DFT results

formula, theory, remark, result
amorphous Sn0.8Ge0.14Zn0.06O1.94, r2SCAN+rVV10, a learned potential made the glass, specific heat capacity in the harmonic approximation at 100 K 0.162 J g⁻¹ K⁻¹; specific heat capacity in the harmonic approximation at 150 K 0.243 J g⁻¹ K⁻¹; specific heat capacity in the harmonic approximation at 200 K 0.307 J g⁻¹ K⁻¹; specific heat capacity in the harmonic approximation at 250 K 0.355 J g⁻¹ K⁻¹; specific heat capacity in the harmonic approximation at room temperature 0.391 J g⁻¹ K⁻¹; specific heat capacity in the harmonic approximation at 400 K 0.437 J g⁻¹ K⁻¹
amorphous Si0.54Al0.25B0.14Ti0.07O1.805, r2SCAN+rVV10, a learned potential made the glass, specific heat capacity in the harmonic approximation at 100 K 0.271 J g⁻¹ K⁻¹; specific heat capacity in the harmonic approximation at 150 K 0.426 J g⁻¹ K⁻¹; specific heat capacity in the harmonic approximation at 200 K 0.556 J g⁻¹ K⁻¹; specific heat capacity in the harmonic approximation at 250 K 0.666 J g⁻¹ K⁻¹; specific heat capacity in the harmonic approximation at room temperature 0.757 J g⁻¹ K⁻¹; specific heat capacity in the harmonic approximation at 400 K 0.895 J g⁻¹ K⁻¹
amorphous Ge16In12Se72, r2SCAN+rVV10, a learned potential made the glass, specific heat capacity in the harmonic approximation at 100 K 0.212 J g⁻¹ K⁻¹; specific heat capacity in the harmonic approximation at 150 K 0.252 J g⁻¹ K⁻¹; specific heat capacity in the harmonic approximation at 200 K 0.271 J g⁻¹ K⁻¹; specific heat capacity in the harmonic approximation at 250 K 0.282 J g⁻¹ K⁻¹; specific heat capacity in the harmonic approximation at room temperature 0.288 J g⁻¹ K⁻¹; specific heat capacity in the harmonic approximation at 400 K 0.294 J g⁻¹ K⁻¹
amorphous Ge27As20Te53, r2SCAN+rVV10, a learned potential made the glass, specific heat capacity in the harmonic approximation at 100 K 0.186 J g⁻¹ K⁻¹; specific heat capacity in the harmonic approximation at 150 K 0.213 J g⁻¹ K⁻¹; specific heat capacity in the harmonic approximation at 200 K 0.225 J g⁻¹ K⁻¹; specific heat capacity in the harmonic approximation at 250 K 0.232 J g⁻¹ K⁻¹; specific heat capacity in the harmonic approximation at room temperature 0.235 J g⁻¹ K⁻¹; specific heat capacity in the harmonic approximation at 400 K 0.239 J g⁻¹ K⁻¹
amorphous Sb47Te53, r2SCAN+rVV10, a learned potential made the glass, specific heat capacity in the harmonic approximation at 500 K 0.198 J g⁻¹ K⁻¹; specific heat capacity in the harmonic approximation at 600 K 0.199 J g⁻¹ K⁻¹
amorphous Sn0.71Ga0.16Mg0.13O1.79, r2SCAN+rVV10, a learned potential made the glass, specific heat capacity in the harmonic approximation at 500 K 0.486 J g⁻¹ K⁻¹; specific heat capacity in the harmonic approximation at 600 K 0.503 J g⁻¹ K⁻¹
amorphous B0.68Y0.17P0.15O1.65, r2SCAN+rVV10, a learned potential made the glass, specific heat capacity in the harmonic approximation at 100 K 0.273 J g⁻¹ K⁻¹; specific heat capacity in the harmonic approximation at 150 K 0.403 J g⁻¹ K⁻¹; specific heat capacity in the harmonic approximation at 200 K 0.514 J g⁻¹ K⁻¹; specific heat capacity in the harmonic approximation at 250 K 0.610 J g⁻¹ K⁻¹; specific heat capacity in the harmonic approximation at room temperature 0.693 J g⁻¹ K⁻¹; specific heat capacity in the harmonic approximation at 400 K 0.825 J g⁻¹ K⁻¹
amorphous Sn0.76Ga0.24O1.88, r2SCAN+rVV10, a learned potential made the glass, specific heat capacity in the harmonic approximation at 500 K 0.465 J g⁻¹ K⁻¹; specific heat capacity in the harmonic approximation at 600 K 0.481 J g⁻¹ K⁻¹
amorphous As38Se62, r2SCAN+rVV10, a learned potential made the glass, specific heat capacity in the harmonic approximation at 500 K 0.316 J g⁻¹ K⁻¹; specific heat capacity in the harmonic approximation at 600 K 0.318 J g⁻¹ K⁻¹
amorphous In50Hf27Si17Ge6 oxide, r2SCAN+rVV10, a learned potential made the glass, specific heat capacity in the harmonic approximation at 500 K 0.423 J g⁻¹ K⁻¹; specific heat capacity in the harmonic approximation at 600 K 0.439 J g⁻¹ K⁻¹
B27Co73 glass, r²SCAN, a learned potential made the glass, specific heat capacity in the harmonic approximation at 500 K 0.507 J g⁻¹ K⁻¹; specific heat capacity in the harmonic approximation at 600 K 0.517 J g⁻¹ K⁻¹
B26Fe62Si12 glass, r²SCAN, a learned potential made the glass, specific heat capacity in the harmonic approximation at 500 K 0.566 J g⁻¹ K⁻¹; specific heat capacity in the harmonic approximation at 600 K 0.579 J g⁻¹ K⁻¹
amorphous Ge18Ga14Se68, r2SCAN+rVV10, a learned potential made the glass, specific heat capacity in the harmonic approximation at 500 K 0.319 J g⁻¹ K⁻¹; specific heat capacity in the harmonic approximation at 600 K 0.321 J g⁻¹ K⁻¹
amorphous Ta0.67La0.33O2.17, r2SCAN+rVV10, a learned potential made the glass, specific heat capacity in the harmonic approximation at 100 K 0.139 J g⁻¹ K⁻¹; specific heat capacity in the harmonic approximation at 150 K 0.197 J g⁻¹ K⁻¹; specific heat capacity in the harmonic approximation at 200 K 0.241 J g⁻¹ K⁻¹; specific heat capacity in the harmonic approximation at 250 K 0.274 J g⁻¹ K⁻¹; specific heat capacity in the harmonic approximation at room temperature 0.299 J g⁻¹ K⁻¹; specific heat capacity in the harmonic approximation at 400 K 0.331 J g⁻¹ K⁻¹
amorphous Si0.56B0.24Sr0.2O1.68, r2SCAN+rVV10, a learned potential made the glass, specific heat capacity in the harmonic approximation at 100 K 0.265 J g⁻¹ K⁻¹; specific heat capacity in the harmonic approximation at 150 K 0.389 J g⁻¹ K⁻¹; specific heat capacity in the harmonic approximation at 200 K 0.491 J g⁻¹ K⁻¹; specific heat capacity in the harmonic approximation at 250 K 0.577 J g⁻¹ K⁻¹; specific heat capacity in the harmonic approximation at room temperature 0.649 J g⁻¹ K⁻¹; specific heat capacity in the harmonic approximation at 400 K 0.760 J g⁻¹ K⁻¹
amorphous As10Sb20Se53Te17, r2SCAN+rVV10, a learned potential made the glass, specific heat capacity in the harmonic approximation at 100 K 0.201 J g⁻¹ K⁻¹; specific heat capacity in the harmonic approximation at 150 K 0.229 J g⁻¹ K⁻¹; specific heat capacity in the harmonic approximation at 200 K 0.242 J g⁻¹ K⁻¹; specific heat capacity in the harmonic approximation at 250 K 0.249 J g⁻¹ K⁻¹; specific heat capacity in the harmonic approximation at room temperature 0.252 J g⁻¹ K⁻¹; specific heat capacity in the harmonic approximation at 400 K 0.256 J g⁻¹ K⁻¹
amorphous Si58Sr35Ba7 oxide, r2SCAN+rVV10, a learned potential made the glass, specific heat capacity in the harmonic approximation at 100 K 0.243 J g⁻¹ K⁻¹; specific heat capacity in the harmonic approximation at 150 K 0.344 J g⁻¹ K⁻¹; specific heat capacity in the harmonic approximation at 200 K 0.422 J g⁻¹ K⁻¹; specific heat capacity in the harmonic approximation at 250 K 0.484 J g⁻¹ K⁻¹; specific heat capacity in the harmonic approximation at room temperature 0.534 J g⁻¹ K⁻¹; specific heat capacity in the harmonic approximation at 400 K 0.608 J g⁻¹ K⁻¹
amorphous Si0.63B0.21K0.16O1.655, r2SCAN+rVV10, a learned potential made the glass, specific heat capacity in the harmonic approximation at 500 K 0.981 J g⁻¹ K⁻¹; specific heat capacity in the harmonic approximation at 600 K 1.05 J g⁻¹ K⁻¹
amorphous Y0.36Zr0.35La0.29O1.675, r2SCAN+rVV10, a learned potential made the glass, specific heat capacity in the harmonic approximation at 100 K 0.179 J g⁻¹ K⁻¹; specific heat capacity in the harmonic approximation at 150 K 0.269 J g⁻¹ K⁻¹; specific heat capacity in the harmonic approximation at 200 K 0.334 J g⁻¹ K⁻¹; specific heat capacity in the harmonic approximation at 250 K 0.379 J g⁻¹ K⁻¹; specific heat capacity in the harmonic approximation at room temperature 0.410 J g⁻¹ K⁻¹; specific heat capacity in the harmonic approximation at 400 K 0.447 J g⁻¹ K⁻¹
B35Fe59Ga6 glass, r²SCAN, a learned potential made the glass, specific heat capacity in the harmonic approximation at 500 K 0.559 J g⁻¹ K⁻¹; specific heat capacity in the harmonic approximation at 600 K 0.573 J g⁻¹ K⁻¹
amorphous Ge12Se73Si15, r2SCAN+rVV10, a learned potential made the glass, specific heat capacity in the harmonic approximation at 500 K 0.342 J g⁻¹ K⁻¹; specific heat capacity in the harmonic approximation at 600 K 0.345 J g⁻¹ K⁻¹
amorphous S34Sb5Se61, r2SCAN+rVV10, a learned potential made the glass, specific heat capacity in the harmonic approximation at 100 K 0.253 J g⁻¹ K⁻¹; specific heat capacity in the harmonic approximation at 150 K 0.303 J g⁻¹ K⁻¹; specific heat capacity in the harmonic approximation at 200 K 0.330 J g⁻¹ K⁻¹; specific heat capacity in the harmonic approximation at 250 K 0.346 J g⁻¹ K⁻¹; specific heat capacity in the harmonic approximation at room temperature 0.356 J g⁻¹ K⁻¹; specific heat capacity in the harmonic approximation at 400 K 0.367 J g⁻¹ K⁻¹
"amorphous SiAlOxNy (Si:Al = 66:34, O:N = 35:65)", r2SCAN+rVV10, a learned potential made the glass, specific heat capacity in the harmonic approximation at 500 K 0.974 J g⁻¹ K⁻¹; specific heat capacity in the harmonic approximation at 600 K 1.04 J g⁻¹ K⁻¹
amorphous O0.6667Ge0.3333, r2SCAN+rVV10, a learned potential made the glass, specific heat capacity in the harmonic approximation at 100 K 0.223 J g⁻¹ K⁻¹; specific heat capacity in the harmonic approximation at 150 K 0.319 J g⁻¹ K⁻¹; specific heat capacity in the harmonic approximation at 200 K 0.393 J g⁻¹ K⁻¹; specific heat capacity in the harmonic approximation at 250 K 0.453 J g⁻¹ K⁻¹; specific heat capacity in the harmonic approximation at room temperature 0.501 J g⁻¹ K⁻¹; specific heat capacity in the harmonic approximation at 400 K 0.568 J g⁻¹ K⁻¹
amorphous Si65H19N16 at 2.004 g/cm³, r2SCAN+rVV10, a learned potential made the glass, specific heat capacity in the harmonic approximation at 100 K 0.289 J g⁻¹ K⁻¹; specific heat capacity in the harmonic approximation at 150 K 0.464 J g⁻¹ K⁻¹; specific heat capacity in the harmonic approximation at 200 K 0.605 J g⁻¹ K⁻¹; specific heat capacity in the harmonic approximation at 250 K 0.714 J g⁻¹ K⁻¹; specific heat capacity in the harmonic approximation at room temperature 0.796 J g⁻¹ K⁻¹; specific heat capacity in the harmonic approximation at 400 K 0.908 J g⁻¹ K⁻¹
amorphous Zr60Hf25Al15 oxide, r2SCAN+rVV10, a learned potential made the glass, specific heat capacity in the harmonic approximation at 100 K 0.153 J g⁻¹ K⁻¹; specific heat capacity in the harmonic approximation at 150 K 0.241 J g⁻¹ K⁻¹; specific heat capacity in the harmonic approximation at 200 K 0.312 J g⁻¹ K⁻¹; specific heat capacity in the harmonic approximation at 250 K 0.365 J g⁻¹ K⁻¹; specific heat capacity in the harmonic approximation at room temperature 0.404 J g⁻¹ K⁻¹; specific heat capacity in the harmonic approximation at 400 K 0.453 J g⁻¹ K⁻¹
amorphous Sb12In11Te77, r2SCAN+rVV10, a learned potential made the glass, specific heat capacity in the harmonic approximation at 500 K 0.197 J g⁻¹ K⁻¹; specific heat capacity in the harmonic approximation at 600 K 0.198 J g⁻¹ K⁻¹
amorphous Co49Fe33Nb18, r²SCAN, a learned potential made the glass, specific heat capacity in the harmonic approximation at 100 K 0.222 J g⁻¹ K⁻¹; specific heat capacity in the harmonic approximation at 150 K 0.294 J g⁻¹ K⁻¹; specific heat capacity in the harmonic approximation at 200 K 0.330 J g⁻¹ K⁻¹; specific heat capacity in the harmonic approximation at 250 K 0.349 J g⁻¹ K⁻¹; specific heat capacity in the harmonic approximation at room temperature 0.360 J g⁻¹ K⁻¹; specific heat capacity in the harmonic approximation at 400 K 0.372 J g⁻¹ K⁻¹
amorphous Nb0.38Ti0.28W0.18Zr0.16O2.37, r2SCAN+rVV10, a learned potential made the glass, specific heat capacity in the harmonic approximation at 500 K 0.549 J g⁻¹ K⁻¹; specific heat capacity in the harmonic approximation at 600 K 0.570 J g⁻¹ K⁻¹
amorphous As25Sb14Se61, r2SCAN+rVV10, a learned potential made the glass, specific heat capacity in the harmonic approximation at 500 K 0.292 J g⁻¹ K⁻¹; specific heat capacity in the harmonic approximation at 600 K 0.294 J g⁻¹ K⁻¹
Co84Zr16 glass, r²SCAN, a learned potential made the glass; some cells are partly ordered, specific heat capacity in the harmonic approximation at 500 K 0.379 J g⁻¹ K⁻¹; specific heat capacity in the harmonic approximation at 600 K 0.382 J g⁻¹ K⁻¹
amorphous Ge26Se74, r2SCAN+rVV10, a learned potential made the glass, specific heat capacity in the harmonic approximation at 100 K 0.216 J g⁻¹ K⁻¹; specific heat capacity in the harmonic approximation at 150 K 0.261 J g⁻¹ K⁻¹; specific heat capacity in the harmonic approximation at 200 K 0.284 J g⁻¹ K⁻¹; specific heat capacity in the harmonic approximation at 250 K 0.296 J g⁻¹ K⁻¹; specific heat capacity in the harmonic approximation at room temperature 0.304 J g⁻¹ K⁻¹; specific heat capacity in the harmonic approximation at 400 K 0.312 J g⁻¹ K⁻¹